Rh3Zn8 (C2/m)
functional: r2SCAN meta-GGA
CIELAB lightness L*: 76
CIE 1976 a* coordinate: 2
b* (CIELAB color): 7
CIELAB chroma: 7

Sc3Cu8Ag (P3m1)
functional: r2SCAN meta-GGA
CIELAB lightness L*: 79
CIE 1976 a* coordinate: 2
b* (CIELAB color): 4
CIELAB chroma: 5

CuAgAl$_2$ (Cmcm, no. 63)
functional: r2SCAN meta-GGA
CIELAB lightness L*: 89
CIE 1976 a* coordinate: -1
b* (CIELAB color): -1
CIELAB chroma: 2

Cu2Ge2Tb (I4/mmm)
functional: r2SCAN meta-GGA
CIELAB lightness L*: 75
CIE 1976 a* coordinate: 4
b* (CIELAB color): 0.00
CIELAB chroma: 4

RhBi3Te (P21/m)
functional: r2SCAN+rVV10
CIELAB lightness L*: 78
CIE 1976 a* coordinate: 0.00
b* (CIELAB color): 0.00
CIELAB chroma: 1

Au$_2$BiSb (Pmmn, no. 59)
functional: r2SCAN+rVV10
CIELAB lightness L*: 83
CIE 1976 a* coordinate: 2
b* (CIELAB color): 4
CIELAB chroma: 5

Fe$_3$Zn$_5$ (Cmmm, no. 65)
functional: r2SCAN meta-GGA
CIELAB lightness L*: 76
CIE 1976 a* coordinate: 2
b* (CIELAB color): 2
CIELAB chroma: 3

CuAl (Cm)
functional: r2SCAN meta-GGA
CIELAB lightness L*: 89
CIE 1976 a* coordinate: 0.00
b* (CIELAB color): -1
CIELAB chroma: 1

Heusler Pd2MnSb (Fm-3m)
functional: r2SCAN meta-GGA
CIELAB lightness L*: 74
CIE 1976 a* coordinate: -5
b* (CIELAB color): 1
CIELAB chroma: 5

Sr$_2$Ag$_2$Au (C2/m, no. 12)
functional: r2SCAN meta-GGA
CIELAB lightness L*: 80
CIE 1976 a* coordinate: -2
b* (CIELAB color): 0.00
CIELAB chroma: 2

Sr$_3$CaCu (Pm$\bar{3}$m, no. 221)
functional: r2SCAN meta-GGA
CIELAB lightness L*: 87
CIE 1976 a* coordinate: -3
b* (CIELAB color): 15
CIELAB chroma: 15

Au$_2$Zn$_3$ (Cmcm, no. 63)
functional: r2SCAN meta-GGA
CIELAB lightness L*: 86
CIE 1976 a* coordinate: 5
b* (CIELAB color): 3
CIELAB chroma: 6

NbVW (P4/nmm, no. 129)
functional: r2SCAN meta-GGA
CIELAB lightness L*: 82
CIE 1976 a* coordinate: 0.00
b* (CIELAB color): 3
CIELAB chroma: 3

NbRu2Au (P4/mmm)
functional: r2SCAN meta-GGA
CIELAB lightness L*: 85
CIE 1976 a* coordinate: -1
b* (CIELAB color): 1
CIELAB chroma: 1

ScHf$_3$ (Pmm2, no. 25)
functional: r2SCAN meta-GGA
CIELAB lightness L*: 79
CIE 1976 a* coordinate: -6
b* (CIELAB color): 1
CIELAB chroma: 6

SrNi$_2$GeAs (I4mm, no. 107)
functional: r2SCAN meta-GGA
CIELAB lightness L*: 75
CIE 1976 a* coordinate: -1
b* (CIELAB color): 12
CIELAB chroma: 12

SrMgAgAl$_2$ (Imm2, no. 44)
functional: r2SCAN meta-GGA
CIELAB lightness L*: 82
CIE 1976 a* coordinate: -2
b* (CIELAB color): 3
CIELAB chroma: 4

NiIr$_5$Ga$_4$ (P4/mmm, no. 123)
functional: r2SCAN meta-GGA
CIELAB lightness L*: 78
CIE 1976 a* coordinate: 0.00
b* (CIELAB color): 2
CIELAB chroma: 2

Ca3Pt2Zn4 (C2/m)
functional: r2SCAN meta-GGA
CIELAB lightness L*: 81
CIE 1976 a* coordinate: -1
b* (CIELAB color): 6
CIELAB chroma: 6

CaPd$_{10}$P$_3$ (Fm$\bar{3}$m, no. 225)
functional: r2SCAN meta-GGA
CIELAB lightness L*: 78
CIE 1976 a* coordinate: 4
b* (CIELAB color): 8
CIELAB chroma: 9

La$_2$SnBi$_6$ (C2/m, no. 12)
functional: r2SCAN+rVV10
CIELAB lightness L*: 83
CIE 1976 a* coordinate: 0.00
b* (CIELAB color): 0.00
CIELAB chroma: 0.00

BaSrIn$_2$Sn$_2$ (P6$_3$/mmc, no. 194)
functional: r2SCAN meta-GGA
CIELAB lightness L*: 79
CIE 1976 a* coordinate: 0.00
b* (CIELAB color): 2
CIELAB chroma: 2

Ti$_8$In$_4$BN$_3$ (P$\bar{3}$m1, no. 164)
functional: r2SCAN meta-GGA
CIELAB lightness L*: 77
CIE 1976 a* coordinate: -1
b* (CIELAB color): 2
CIELAB chroma: 2

TaNb$_6$Pd (I4/mmm, no. 139)
functional: r2SCAN meta-GGA
CIELAB lightness L*: 86
CIE 1976 a* coordinate: -2
b* (CIELAB color): 5
CIELAB chroma: 6

B2CuNi5 (Immm)
functional: r2SCAN meta-GGA
CIELAB lightness L*: 78
CIE 1976 a* coordinate: 1
b* (CIELAB color): 4
CIELAB chroma: 4

ZrCo$_4$Pd (F$\bar{4}$3m, no. 216)
functional: r2SCAN meta-GGA
CIELAB lightness L*: 80
CIE 1976 a* coordinate: 3
b* (CIELAB color): 2
CIELAB chroma: 3

La$_2$Ir$_3$AuSb$_4$ (P$\bar{4}$m2, no. 115)
functional: r2SCAN meta-GGA
CIELAB lightness L*: 71
CIE 1976 a* coordinate: -1
b* (CIELAB color): -1
CIELAB chroma: 2

LaCu$_2$Sn$_2$ (I4/mmm, no. 139)
functional: r2SCAN meta-GGA
CIELAB lightness L*: 76
CIE 1976 a* coordinate: -1
b* (CIELAB color): 0.00
CIELAB chroma: 1

La$_2$Pd$_3$CuAs$_4$ (P$\bar{4}$m2, no. 115)
functional: r2SCAN meta-GGA
CIELAB lightness L*: 73
CIE 1976 a* coordinate: -2
b* (CIELAB color): -2
CIELAB chroma: 3

Zr$_4$PN$_2$S (P$\bar{6}$m2, no. 187)
functional: r2SCAN meta-GGA
CIELAB lightness L*: 78
CIE 1976 a* coordinate: 6
b* (CIELAB color): -3
CIELAB chroma: 6

V$_2$CrMn (F$\bar{4}$3m, no. 216)
functional: r2SCAN meta-GGA
CIELAB lightness L*: 80
CIE 1976 a* coordinate: -1
b* (CIELAB color): -4
CIELAB chroma: 4

Y$_6$PdSe$_3$S$_2$ (C2/m, no. 12)
functional: r2SCAN meta-GGA
CIELAB lightness L*: 69
CIE 1976 a* coordinate: 7
b* (CIELAB color): 26
CIELAB chroma: 27